Simulation summary

| formula | space group | case | functional | surface formation energy [J/m^2] |
|---|---|---|---|---|
| Ba2Nb7O8S2 | I4/mmm | (001) surface | DFT (r2SCAN) | 0.28 |
| InLa2Pt2 | P4/mbm, tetragonal | (221) face | r2SCAN+rVV10 | 1.25 |